Calculated properties

At the r²SCAN+U level, CoU2O6 (P321) shows a per-atom electron population of the occupied O(2p) states of 4.7 and an occupied O 2p band centre relative to the VBM of -3.07 eV.
At the r²SCAN level, FeRu<sub>6</sub>Ga<sub>5</sub> (Cmmm, No. 65) shows a per-atom electron population of the occupied Fe(3d) states of 6.4, an occupied Fe 3d band center relative to the Fermi level of -3.46 eV, a per-atom electron population of the occupied Ru(4d) states of 7.5, an occupied Ru 4d band center relative to the Fermi level of -2.21 eV, a per-atom electron population of the occupied Ga(4s) states of 1.0 and an occupied Ga 4s band center relative to the Fermi level of -7.48 eV.
At the r²SCAN level, V<sub>2</sub>Pt<sub>9</sub>Ga (P4/mmm, No. 123) shows a per-atom electron population of the occupied Ga(4p) states of 2.2 and an occupied Ga 4p band center relative to the Fermi level of -5.07 eV.
According to r²SCAN+rVV10, TlReCl<sub>4</sub> (P-1, No. 2) has a per-atom electron population of the occupied Tl(6s) states of 1.9, an occupied Tl 6s band centre relative to the VBM of -4.04 eV, a per-atom electron population of the occupied Tl(6p) states of 0.8, a per-atom electron population of the occupied Re(5d) states of 5.2, an occupied Re 5d band centre relative to the VBM of -3.35 eV and a per-atom electron population of the occupied Cl(3p) states of 5.3.
According to r²SCAN+rVV10, C<sub>7</sub>H<sub>3</sub>Br<sub>2</sub>NO<sub>5</sub> (P2<sub>1</sub>/c, No. 14) has a per-atom electron population of the occupied N(2p) states of 1.8, an occupied N 2p band centre relative to the VBM of -8.34 eV, a per-atom electron population of the occupied Br(4p) states of 5.0 and an occupied Br 4p band centre relative to the VBM of -2.31 eV.
According to r²SCAN, Ni<sub>2</sub>CuZn<sub>4</sub> (I4/mmm, No. 139) has a per-atom electron population of the occupied Ni(3d) states of 9.1, an occupied Ni 3d band center relative to the Fermi level of -1.90 eV, a per-atom electron population of the occupied Cu(3d) states of 9.8, an occupied Cu 3d band center relative to the Fermi level of -3.67 eV, a per-atom electron population of the occupied Zn(3d) states of 10 and an occupied Zn 3d band center relative to the Fermi level of -7.53 eV.
At the r²SCAN level, spodiosite-type Ca<sub>2</sub>(PO<sub>4</sub>)Cl shows a per-atom electron population of the occupied P(3p) states of 1.0, an occupied P 3p band centre relative to the VBM of -4.89 eV, a per-atom electron population of the occupied O(2p) states of 5.2, an occupied O 2p band centre relative to the VBM of -2.54 eV, a per-atom electron population of the occupied Cl(3p) states of 5.8 and an occupied Cl 3p band centre relative to the VBM of -1.37 eV.
According to r²SCAN+U, KCo4(PO4)3 (Pnnm) has a per-atom electron population of the occupied O(2p) states of 5.1 and an occupied O 2p band centre relative to the VBM of -3.85 eV.
At the r²SCAN level, Hf<sub>3</sub>B<sub>2</sub>Bi (P6<sub>3</sub>/mmc, No. 194) shows a per-atom electron population of the occupied Hf(5d) states of 2.9, an occupied Hf 5d band center relative to the Fermi level of -2.09 eV, a per-atom electron population of the occupied B(2p) states of 2.6, an occupied B 2p band center relative to the Fermi level of -1.61 eV, a per-atom electron population of the occupied Bi(6s) states of 1.7 and an occupied Bi 6s band center relative to the Fermi level of -11.36 eV.
At the r²SCAN level, ordered Cr<sub>2</sub>In<sub>0.5</sub>Ga<sub>0.5</sub>N (P-6m2, No. 187) shows a per-atom electron population of the occupied Ga(4s) states of 1.1, an occupied Ga 4s band center relative to the Fermi level of -6.98 eV, a per-atom electron population of the occupied Ga(4p) states of 2.3, an occupied Ga 4p band center relative to the Fermi level of -3.79 eV, a per-atom electron population of the occupied N(2p) states of 4.2 and an occupied N 2p band center relative to the Fermi level of -5.73 eV.
At the r²SCAN+rVV10 level, C<sub>7</sub>H<sub>8</sub>N<sub>4</sub>S (P2<sub>1</sub>, No. 4) shows a per-atom electron population of the occupied S(3p) states of 4.4 and an occupied S 3p band centre relative to the VBM of -1.43 eV.
According to r²SCAN, FeB2 (P63/mmc) has a per-atom electron population of the occupied Fe(3d) states of 6.8, an occupied Fe 3d band center relative to the Fermi level of -2.82 eV, a per-atom electron population of the occupied B(2p) states of 2.5 and an occupied B 2p band center relative to the Fermi level of -5.37 eV.
According to r²SCAN+U+rVV10, CsZnFe2Cl8 (C2/m) has a per-atom electron population of the occupied Cl(3p) states of 5.6 and an occupied Cl 3p band center relative to the Fermi level of -3.02 eV.
At the r²SCAN level, YNiZn11 (C2/m) shows a per-atom electron population of the occupied Y(4d) states of 3.0, an occupied Y 4d band center relative to the Fermi level of -2.17 eV, a per-atom electron population of the occupied Ni(3d) states of 9.1, an occupied Ni 3d band center relative to the Fermi level of -1.79 eV, a per-atom electron population of the occupied Zn(3d) states of 10 and an occupied Zn 3d band center relative to the Fermi level of -7.67 eV.
According to r²SCAN, BaPt<sub>3</sub>P<sub>3</sub> (Pm-3n, No. 223) has a per-atom electron population of the occupied Ba(5p) states of 6.0, an occupied Ba 5p band center relative to the Fermi level of -13.48 eV, a per-atom electron population of the occupied Pt(5d) states of 8.8, an occupied Pt 5d band center relative to the Fermi level of -4.15 eV, a per-atom electron population of the occupied P(3p) states of 3.7 and an occupied P 3p band center relative to the Fermi level of -4.43 eV.
At the r²SCAN level, Sr<sub>3</sub>Zn<sub>2</sub> (P4/mbm, No. 127) shows a per-atom electron population of the occupied Zn(3d) states of 10 and an occupied Zn 3d band center relative to the Fermi level of -7.32 eV.
According to r²SCAN+rVV10, GaAsSeS<sub>3</sub> (P1, No. 1) has a per-atom electron population of the occupied Se(4p) states of 4.3, an occupied Se 4p band centre relative to the VBM of -2.01 eV, a per-atom electron population of the occupied S(3p) states of 4.5 and an occupied S 3p band centre relative to the VBM of -2.43 eV.
According to r²SCAN+U+rVV10, O1-NiO2 (P-3m1) has a per-atom electron population of the occupied Ni(3d) states of 7.9, an occupied Ni 3d band centre relative to the VBM of -3.60 eV, a per-atom electron population of the occupied O(2p) states of 4.7 and an occupied O 2p band centre relative to the VBM of -3.03 eV.
At the r²SCAN level, ordered Zr<sub>0.5</sub>Ti<sub>0.5</sub>IrSb (Pm, No. 6) shows a per-atom electron population of the occupied Zr(4d) states of 3.0, an occupied Zr 4d band centre relative to the VBM of -2.30 eV, a per-atom electron population of the occupied Ti(3d) states of 2.8, an occupied Ti 3d band centre relative to the VBM of -1.66 eV, a per-atom electron population of the occupied Ir(5d) states of 8.1 and an occupied Ir 5d band centre relative to the VBM of -2.89 eV.
At the r²SCAN+rVV10 level, BaP (Pbca, No. 61) shows a per-atom electron population of the occupied Ba(5p) states of 6.0, an occupied Ba 5p band centre relative to the VBM of -13.47 eV, a per-atom electron population of the occupied P(3p) states of 4.5 and an occupied P 3p band centre relative to the VBM of -2.09 eV.
According to r²SCAN, Y<sub>2</sub>Co<sub>5</sub>Ni<sub>5</sub> (Pmmm, No. 47) has a per-atom electron population of the occupied Y(4d) states of 2.3, an occupied Y 4d band center relative to the Fermi level of -2.86 eV, a per-atom electron population of the occupied Co(3d) states of 7.7, an occupied Co 3d band center relative to the Fermi level of -2.85 eV, a per-atom electron population of the occupied Ni(3d) states of 8.8 and an occupied Ni 3d band center relative to the Fermi level of -2.20 eV.
At the r²SCAN+U level, CeAl<sub>2</sub>AmO<sub>6</sub> (Imm2, No. 44) shows a per-atom electron population of the occupied Am(6d) states of 1.1, an occupied Am 6d band center relative to the Fermi level of -4.91 eV, a per-atom electron population of the occupied Am(5f) states of 6.3, an occupied Am 5f band center relative to the Fermi level of -1.01 eV, a per-atom electron population of the occupied O(2p) states of 5.0 and an occupied O 2p band center relative to the Fermi level of -4.44 eV.
At the r²SCAN+U level, KMn6(P3O10)(P2O7)2 (P21/m) shows a per-atom electron population of the occupied O(2p) states of 5.1 and an occupied O 2p band centre relative to the VBM of -4.21 eV.
At the r²SCAN+U level, MgTiV(PO<sub>4</sub>)<sub>3</sub> (Cc, No. 9) shows a per-atom electron population of the occupied Ti(3d) states of 1.9, an occupied Ti 3d band centre relative to the VBM of -5.88 eV, a per-atom electron population of the occupied V(3d) states of 3.1, an occupied V 3d band centre relative to the VBM of -2.52 eV, a per-atom electron population of the occupied P(3p) states of 1.0 and an occupied P 3p band centre relative to the VBM of -7.15 eV.
At the r²SCAN+rVV10 level, Y<sub>6</sub>Bi<sub>5</sub>Sb (C2/m, No. 12) shows a per-atom electron population of the occupied Y(4d) states of 1.9, a per-atom electron population of the occupied Bi(6s) states of 1.6, an occupied Bi 6s band center relative to the Fermi level of -10.83 eV, a per-atom electron population of the occupied Bi(6p) states of 3.9, an occupied Bi 6p band center relative to the Fermi level of -2.29 eV and a per-atom electron population of the occupied Sb(5s) states of 1.5.
At the r²SCAN level, CaMgZnGa<sub>2</sub> (I-4m2, No. 119) shows a per-atom electron population of the occupied Zn(3d) states of 10, an occupied Zn 3d band center relative to the Fermi level of -7.21 eV, a per-atom electron population of the occupied Ga(4s) states of 1.4, an occupied Ga 4s band center relative to the Fermi level of -6.36 eV, a per-atom electron population of the occupied Ga(4p) states of 3.3 and an occupied Ga 4p band center relative to the Fermi level of -2.12 eV.
According to r²SCAN, Ir<sub>2</sub>MoIn (P4/mmm, No. 123) has a per-atom electron population of the occupied In(5p) states of 2.2 and an occupied In 5p band center relative to the Fermi level of -4.78 eV.
According to r²SCAN, Ti<sub>6</sub>Mn<sub>5</sub>Ru (Immm, No. 71) has a per-atom electron population of the occupied Ti(3d) states of 2.9, an occupied Ti 3d band center relative to the Fermi level of -1.85 eV, a per-atom electron population of the occupied Mn(3d) states of 5.9, an occupied Mn 3d band center relative to the Fermi level of -1.94 eV, a per-atom electron population of the occupied Ru(4d) states of 7.4 and an occupied Ru 4d band center relative to the Fermi level of -2.84 eV.
According to r²SCAN, SnP2O6 (Cc) has a per-atom electron population of the occupied O(2p) states of 4.9 and an occupied O 2p band centre relative to the VBM of -4.05 eV.
According to r²SCAN, La<sub>6</sub>Co<sub>3</sub>Cu (P2<sub>1</sub>/m, No. 11) has a per-atom electron population of the occupied La(5d) states of 2.3, an occupied La 5d band center relative to the Fermi level of -1.64 eV, a per-atom electron population of the occupied La(4f) states of 0.2, an occupied La 4f band center relative to the Fermi level of -1.36 eV, a per-atom electron population of the occupied Co(3d) states of 8.0 and an occupied Co 3d band center relative to the Fermi level of -1.53 eV.
At the r²SCAN level, Ho<sub>2</sub>OsB<sub>6</sub> (Pbam, No. 55) shows a per-atom electron population of the occupied Ho(5d) states of 2.1, an occupied Ho 5d band center relative to the Fermi level of -4.29 eV, a per-atom electron population of the occupied Os(5d) states of 6.7, an occupied Os 5d band center relative to the Fermi level of -3.69 eV, a per-atom electron population of the occupied B(2p) states of 2.5 and an occupied B 2p band center relative to the Fermi level of -4.65 eV.
At the r²SCAN level, CePd2In (No. 194) shows a per-atom electron population of the occupied In(5s) states of 1.2, an occupied In 5s band center relative to the Fermi level of -5.94 eV, a per-atom electron population of the occupied In(5p) states of 2.0 and an occupied In 5p band center relative to the Fermi level of -2.59 eV.